| crystal | case | method | remark | energy barrier with respect to the adsorbed state [eV] |
|---|---|---|---|---|
| a-SiO2 slab with 4.1 surface OH per nm² | reaction O-H* + Ru(PhEt)(Et-chd) → O-Ru(PhEt)(Et-chd·H)* (Ru(PhEt)(Et-chd) = (1-ethyl-1,4-cyclohexadiene)(ethylbenzene)ruthenium) at a full inhibitor layer of trimethoxy(propyl)silane (bound by Si(nPr)(OMe)3 + H* → SiC5H13O2* + CH4O; 2.8 per nm²), 1.45 nm² of surface per supercell | r²SCAN+rVV10 | not checked against measurements; a structure isn't fully relaxed; crowded by its periodic images; from a constrained structure, not a true saddle; one patch of a glass that a learned potential made; the slab has a lower form | 6.01 |